Simulation summary

Compound, Symmetry, Theory, Remark, Result
Sr2Mn4SnSi3, Amm2, BEEF-vdW, doubtful: it includes the strain energy of another functional's geometry, formation energy per atom -0.24 eV/atom
CrV3C2N2, P-6m2, MACE-MPA-0 (machine-learned potential), -, stiffness matrix element C44 95.01 GPa; VRH Poisson's ratio 0.320; longitudinal acoustic velocity (polycrystalline average) 8.617 km s⁻¹; transverse sound velocity vt of the polycrystalline aggregate 4.433 km s⁻¹; θD^el 709.1 K
Ga₂Al₃N₄P, "I4̄m2, tetragonal", PET-OMAD-S (machine-learned potential), -, lowest optical phonon frequency at Γ (imaginary shown as negative) 101.0 1/cm
MoNi₇, "Fm3̄m, cubic", HSE06 hybrid DFT, "doubtful: the run may have ended in a false, metastable or unconverged electronic or spin state", average DOS within approximately ±0.2 eV of the Fermi level 0.610 states/eV per atom; spin polarisation of the electronic states near the Fermi level -5.79 %; maximum spin magnetic moment on a single atom 1.194 μ_B